First-principles data

| formula | space group | case | theory | remark | result |
|---|---|---|---|---|---|
| WSi2 (tungsten silicide) | I4/mmm | Si-site Zr (Zr_Si) | PBEsol on r2SCAN geometries | not checked against measurements; may not be converged with the cell's size | solution energy (against bulk Zr and bulk Si) 2.48 eV |
| ZrBr4* + AlH3* → AlH3Br* + ZrBr3* on the Al-terminated D023 ZrAl3(110) surface | - | - | RPBE//rev-vdW-DF2 | this method puts whole depositions too far uphill | reaction energy (each species adsorbed separately) 0.56 eV |
| 2H-WSe2 (P63/mmc) with Si on 2.08% of the Se sites (6.7×10²⁰ cm⁻³) | - | bulk layered crystal, periodic array of neutral dopants, at the undoped r2SCAN+rVV10 lattice, no spin-orbit coupling | TASK on r2SCAN+rVV10 geometries | not checked against measurements | energy of the conduction valley at 0.25 of the way from K to H relative to the band edge (undoped host) 0.096 eV; change on doping in the energy of the conduction valley at 0.25 of the way from K to H relative to the band edge -0.018 eV; depth of the valence valley at K below the valence band edge (undoped host) 0.222 eV; change on doping in the depth of the valence valley at K below the valence band edge -0.131 eV |
| the gas-phase dissociation Pt(NH2)(acac)⁺ → Pt(NH2) + acac⁺ (rearranged) | - | acac: acetylacetonato | ωB97M-V//ωB97X-D3(BJ) | not checked against measurements | dissociation energy at 0 K 4.24 eV |